DFT results

With r²SCAN, we obtain for PbK2O3 in P6_3/mcm a vibrational free energy (50 K) of 45 meV/atom, a vibrational free energy (100 K) of 43 meV/atom, a vibrational free energy (200 K) of 29 meV/atom, a vibrational free energy (298 K) of 6 meV/atom, a vibrational free energy (600 K) of -106 meV/atom and a vibrational free energy (1000 K) of -311 meV/atom. Calculations on ordered Cs2K0.5Li0.5GaF6 in R-3m with r²SCAN yield a vibrational free energy (50 K) of 41 meV/atom, a vibrational free energy (100 K) of 36 meV/atom, a vibrational free energy (200 K) of 18 meV/atom, a vibrational free energy (298 K) of -10 meV/atom, a vibrational free energy (600 K) of -137 meV/atom and a vibrational free energy (1000 K) of -364 meV/atom.